Calculated properties

r2SCAN+rVV10 gives the reaction N-H* + Ge(OMe)4 → N-Ge(OMe)3* + MeOH (first ligand exchange) on β-Si3N4(0001) terminated with 6.0 NH2 and 6.0 NH groups per nm² (1.50 nm² surface cell) a highest occupied level of the slab relative to the vacuum level after the reaction and removal of any gaseous product of -4.28 eV, a vacuum-referenced LUMO level of the slab after the step and desorption of any gaseous product of -0.58 eV and a net change over the step in the simulation cell's out-of-plane dipole (positive outwards, initial surface to final surface, any gas-phase product removed) of -0.03 e Å.
r2SCAN+rVV10 predicts that the etch step (*O)3SiF + HF(g) + NH3(g) → (*O)2SiF2 + *OH + NH3(g) (HF breaking the Si-O back bond, with NH3 as the proton's relay) on α-cristobalite SiO2(101) with 4.9 × 10¹⁴ NH2 cm⁻² (1.63 nm² supercell) (remark: the surface is metastable, as it has a lower form) has a HOMO level of the slab before the etch step (E_vac = 0) of -5.86 eV, a position of the slab's lowest empty level prior to reaction, with the vacuum level set to zero of -0.60 eV, a highest occupied energy level of the slab relative to vacuum after the reaction step and removal of any gaseous product of -5.99 eV and a vacuum-referenced energy of the slab's lowest unoccupied state after reaction and desorption of any volatile product of -0.76 eV.
r2SCAN+rVV10 gives the etch step (*Ge)2(*GeBr)GeBr + HCl(g) → (*Ge)2GeBrCl + *GeHBr (HCl breaking the Ge-Ge dimer bond) on Ge(100)-(2×1), with one Br on each dimer atom (1.28 nm² cell) (remark: its k-points omit Γ, so the gap may be too wide) a HOMO level of the slab before the etch step (E_vac = 0) of -6.04 eV and a position of the slab's lowest empty level prior to reaction, with the vacuum level set to zero of -4.78 eV.
r2SCAN+rVV10 predicts that the etch step (*Si)SiBr3 + HBr(g) → *SiH + SiBr4(g) (HBr breaking the last Si-Si back bond; once the site has reacted with 2 HBr) on H-terminated Si(111) (one H per surface Si atom) (1.15 nm² supercell) (remark: its k-points omit Γ, so the gap may be too wide) has a HOMO level of the slab before the etch step (E_vac = 0) of -5.42 eV and a position of the slab's lowest empty level prior to reaction, with the vacuum level set to zero of -3.93 eV.